{"formula": "AlN (wurtzite, overall cation-site occupancy: Mg 12.5%, Hf 12.5%, dopants in full columns along c)", "case": "unstrained Al36Mg6Hf6N48 supercell", "xc": "DFT-HSE06", "static dielectric constant perpendicular to c at fixed strain": 8.39, "static k value along c at fixed strain": 11.88}
{"formula": "wurtzite ZnO with Be on 8.33% of the cation sites", "case": "(0001) film at 0% biaxial strain, one quasi-random Zn44Be4O48 cell", "xc": "DFT-PBEsol", "remark": "not checked against measurements", "static dielectric constant perpendicular to c at fixed strain": 9.64, "static k value along c at fixed strain": 10.52}
{"formula": "wurtzite Al0.67Sc0.33N carrying Be on the cation sublattice at 8.33% site occupancy and O on the anion sublattice at 8.33% site occupancy", "case": "no applied stress, one SQS realization with cell contents Al28Sc16Be4N44O4", "xc": "DFT-PBEsol", "static dielectric constant perpendicular to c at fixed strain": 10.07, "static k value along c at fixed strain": 16.01}
{"formula": "Mg and W co-doped wurtzite AlN (12.5% and 4.17% of cation sites, respectively)", "case": "no applied stress, one SQS realization with cell contents Al40Mg6W2N48", "xc": "r2SCAN+rVV10", "static dielectric constant perpendicular to c at fixed strain": 8.52, "static k value along c at fixed strain": 10.77}
{"formula": "antimony-doped wurtzite AlN (4.17% of cation sites)", "case": "no applied stress, one SQS realization with cell contents Al46Sb2N48", "xc": "DFT (LDA)", "static dielectric constant perpendicular to c at fixed strain": 8.88, "static k value along c at fixed strain": 12.06}
{"formula": "La-doped wurtzite AlN with La on 25% of cation sites, filling adjacent (0001) planes one after another", "case": "unstrained Al36La12N48 supercell", "xc": "r2SCAN+rVV10", "remark": "the cell is held, and may deform if free", "static dielectric constant perpendicular to c at fixed strain": 14.38, "static k value along c at fixed strain": 13.82}
{"formula": "lutetium-doped wurtzite Ga0.75Sc0.25N (2.08% of cation sites)", "case": "no applied stress, one SQS realization with cell contents Ga35Sc12LuN48", "xc": "DFT (LDA)", "remark": "not checked against measurements", "static dielectric constant perpendicular to c at fixed strain": 10.73, "static k value along c at fixed strain": 13.01}
{"formula": "In and Y co-doped wurtzite AlN (4.17% and 4.17% of cation sites, respectively)", "case": "no applied stress, one SQS realization with cell contents Al44In2Y2N48", "xc": "r2SCAN+rVV10", "static dielectric constant perpendicular to c at fixed strain": 8.26, "static k value along c at fixed strain": 9.81}
{"formula": "gadolinium-doped wurtzite Al0.75Sc0.25N (8.33% of cation sites)", "case": "no applied stress, one SQS realization with cell contents Al32Sc12Gd4N48", "xc": "DFT-PBEsol", "static dielectric constant perpendicular to c at fixed strain": 10.39, "static k value along c at fixed strain": 14.26}
{"formula": "wurtzite Al0.83Sc0.17N with Gd on 12.5% of the cation sites", "case": "stress-free, one quasi-random Al34Sc8Gd6N48 cell", "xc": "DFT-HSE06", "static dielectric constant perpendicular to c at fixed strain": 9.59, "static k value along c at fixed strain": 12.77}
{"formula": "erbium-doped wurtzite GaN (41.7% of cation sites)", "case": "no applied stress, one SQS realization with cell contents Ga28Er20N48", "xc": "r2SCAN+rVV10", "remark": "not checked against measurements", "static dielectric constant perpendicular to c at fixed strain": 11.33, "static k value along c at fixed strain": 14.05}
{"formula": "Ca and Hf co-doped wurtzite AlN (12.5% and 12.5% of cation sites, respectively)", "case": "no applied stress, one SQS realization with cell contents Al36Ca6Hf6N48", "xc": "DFT-PBEsol", "static dielectric constant perpendicular to c at fixed strain": 9.81, "static k value along c at fixed strain": 12.44}
{"formula": "Sr and Ti co-doped wurtzite AlN (8.33% and 8.33% of cation sites, respectively)", "case": "no applied stress, one SQS realization with cell contents Al40Sr4Ti4N48", "xc": "DFT-HSE06", "static dielectric constant perpendicular to c at fixed strain": 9.25, "static k value along c at fixed strain": 11.95}
{"formula": "beryllium-doped wurtzite ZnO (25% of cation sites)", "case": "(0001) film, biaxial strain ε = -1%, one quasi-random cation arrangement in a Zn36Be12O48 cell", "xc": "DFT-r2SCAN", "remark": "not checked against measurements", "static dielectric constant perpendicular to c at fixed strain": 8.41, "static k value along c at fixed strain": 10.25}
{"formula": "Zn and Hf co-doped wurtzite AlN (8.33% and 8.33% of cation sites, respectively)", "case": "(0001) film, biaxial strain ε = -1%, one quasi-random cation arrangement in an Al40Zn4Hf4N48 cell", "xc": "DFT (LDA)", "remark": "not checked against measurements", "static dielectric constant perpendicular to c at fixed strain": 8.76, "static k value along c at fixed strain": 11.53}
{"formula": "wurtzite AlN carrying Hf on the cation sublattice at 8.33% site occupancy and C on the anion sublattice at 8.33% site occupancy", "case": "no applied stress, one SQS realization with cell contents Al44Hf4C4N44", "xc": "DFT-PBEsol", "static dielectric constant perpendicular to c at fixed strain": 9.18, "static k value along c at fixed strain": 14.23}
{"formula": "defective WZ Al0.75Sc0.25N ([V_cation] = 4.17% of cation sites, [V_N] = 4.17% of N sites, mutually compensating)", "case": "no applied stress, one SQS realization with cell contents Al34Sc12N46", "xc": "DFT-r2SCAN", "static dielectric constant perpendicular to c at fixed strain": 9.10, "static k value along c at fixed strain": 14.69}
{"formula": "lanthanum-doped wurtzite AlN (16.7% of cation sites)", "case": "(0001) film, biaxial strain ε = -2%, one quasi-random cation arrangement in an Al40La8N48 cell", "xc": "DFT-PBEsol", "remark": "not checked against measurements", "static dielectric constant perpendicular to c at fixed strain": 11.73, "static k value along c at fixed strain": 13.84}
{"formula": "lutetium-doped wurtzite Al0.83Sc0.17N (8.33% of cation sites)", "case": "no applied stress, one SQS realization with cell contents Al36Sc8Lu4N48", "xc": "DFT-r2SCAN", "static dielectric constant perpendicular to c at fixed strain": 9.05, "static k value along c at fixed strain": 11.85}
{"formula": "Mg and Zr co-doped wurtzite GaN (16.7% and 16.7% of cation sites, respectively)", "case": "(0001) film, biaxial strain ε = -2%, one quasi-random cation arrangement in a Ga32Mg8Zr8N48 cell", "xc": "DFT (LDA)", "remark": "not checked against measurements", "static dielectric constant perpendicular to c at fixed strain": 10.78, "static k value along c at fixed strain": 12.93}
{"formula": "wurtzite AlN with Mg on 6.25% of the cation sites and W on 2.08% of the cation sites", "case": "stress-free, one quasi-random Al44Mg3WN48 cell", "xc": "DFT-r2SCAN", "static dielectric constant perpendicular to c at fixed strain": 8.13, "static k value along c at fixed strain": 9.92}
{"formula": "calcium-doped wurtzite ZnS (16.7% of cation sites)", "case": "no applied stress, one SQS realization with cell contents Zn40Ca8S48", "xc": "DFT-PBEsol", "remark": "not checked against measurements", "static dielectric constant perpendicular to c at fixed strain": 8.86, "static k value along c at fixed strain": 10.04, "high-frequency dielectric constant perpendicular to the c axis": 5.70, "εzz^∞ (z ∥ c)": 5.81}
{"formula": "scandium-doped wurtzite AlN (25% of cation sites)", "case": "no applied stress, one SQS realization with cell contents Al36Sc12N48", "xc": "DFT-r2SCAN", "static dielectric constant perpendicular to c at fixed strain": 9.07, "static k value along c at fixed strain": 11.98}
{"formula": "scandium-doped wurtzite GaN (4.17% of cation sites)", "case": "no applied stress, one SQS realization with cell contents Ga46Sc2N48", "xc": "r2SCAN+rVV10", "remark": "not checked against measurements", "static dielectric constant perpendicular to c at fixed strain": 9.70, "static k value along c at fixed strain": 10.79}